Task: estimate the band alignment in G0W0 (on r²SCAN's bands) result for a (101)-oriented surface of melilite-type Ba2Ge2O7Zn (remark: about 0.6 eV more on a face of like energy).
Answer: minimum carrier injection barrier from CdTe in G0W0 1.20 eV